DFT results

CuSnO2 (P4mm, #99), 2D slab, 2 layers / rev-vdW-DF2 / mean NN distance 2.020 angstrom / thickness t measured between outermost atomic centres 6.076 angstrom / average spacing between neighboring layers 4.512 angstrom